First-principles data

## distorted 1T-niobium ditelluride, Cd_Nb defect (site 2 of 2), 1 in 9
r2SCAN results
substitution energy: 2.03 eV

## pentatitanium trisilicide (Ti₅Si₃) in P6₃/mcm, Pb_Ti defect (8-fold site), 1 in 30
r2SCAN+SOC results
remark: doubtful: it includes the strain energy of another functional's geometry
substitution energy: 4.53 eV

## yttrium disilicide (YSi₂) in P6/mmm, Mg_Y defect, 1 in 8
HSE06 results
substitution energy: 2.85 eV

## Ir2Si in Pnma, Ge substituting for Si, 1 in 8
OFR2 results
remark: doubtful: it includes the strain energy of another functional's geometry
substitution energy: 1.13 eV

## Zn₃Cu₃Au₂ in Pmmm, Ni_Cu defect (next to 4 Au, 4 Cu and 4 Zn), 1 in 12
r2SCAN+rVV10 results
substitution energy: 0.10 eV

## zinc peroxide (ZnO₂) in Pa3̄, Ge_Zn defect, 1 in 8
r2SCAN+rVV10 results
substitution energy: 2.44 eV

## AuNb₄SiC₂ in P6̄m2, N_C defect, 1 in 8
PBEsol results
substitution energy: -0.96 eV

## BiSbAs₂ in Pm, Ge_As defect (next to 2 Bi and 4 Sb), 1 in 16
HSE06 results
remark: doubtful: it includes the strain energy of another functional's geometry
substitution energy: 0.42 eV

## Ta3B4 in Immm, Pd substituting for Ta (7-fold site), 1 in 15
OFR2 results
remark: doubtful: it includes the strain energy of another functional's geometry
substitution energy: 2.35 eV

## fergusonite lutetium niobate, Bi_Nb defect, 1 in 4
N12 results
substitution energy: 6.96 eV

## tin disulfide (SnS₂) in I4₁/amd, Be_Sn defect, 1 in 8
PBEsol results
substitution energy: 1.40 eV

## Fr2RbGaF6 in Fm-3m, Ge substituting for Ga, 1 in 4
SCAN+rVV10 results
remark: doubtful: it includes the strain energy of another functional's geometry
substitution energy: 3.13 eV

## Hg₂CdSeO₆ in P1̄, Cl_O defect (site 1 of 6), 1 in 24
MACE-MPA-0 (machine-learned potential) results
substitution energy: 1.12 eV

## Ni₇PtGe₅Si₃ in Pm, Cu_Ni defect (site 2 of 7), 1 in 14
PET-OMat-S (machine-learned potential) results
substitution energy: 0.96 eV

## SnIn₂YSe₄ in P2/m, Sb_Sn defect, 1 in 4
PBEsol results
substitution energy: 0.41 eV

## SnZnY₂ in P1̄, As_Sn defect, 1 in 8
PET-OMAD-S (machine-learned potential) results
substitution energy: -1.00 eV

## TiB2 in P-3m1, Zr substituting for Ti, 1 in 18
r2SCAN results
substitution energy: 0.71 eV

## cubic barium stannate, B_Sn defect, 1 in 8
BEEF-vdW results
remark: doubtful: the cell isn't fully relaxed
substitution energy: 1.44 eV

## AlB2-type ScB2 in P6/mmm, P substituting for B, 1 in 16
AM05 results
remark: doubtful: it includes the strain energy of another functional's geometry
substitution energy: -0.43 eV

## SbSeCl in P6₃mc, Br_Se defect, 1 in 18
HSE06+D3(BJ) results
remark: doubtful
substitution energy: 0.28 eV

## infinite-layer CuSrO₂, Ba_Sr defect, 1 in 8
r2SCAN results
substitution energy: 0.71 eV

## C15 Co₂Ti, Cu_Ti defect, 1 in 8
PBEsol results
substitution energy: 1.36 eV

## ordered In₀.₇₅Ga₀.₂₅As in Amm2, Ge_In defect (site 2 of 4), 1 in 12
r2SCAN-L results
remark: doubtful: it includes the strain energy of another functional's geometry
substitution energy: 1.19 eV

## SnCaSr₂Te₄ in P2/m, Al_Sn defect, 1 in 4
PBEsol results
substitution energy: 0.87 eV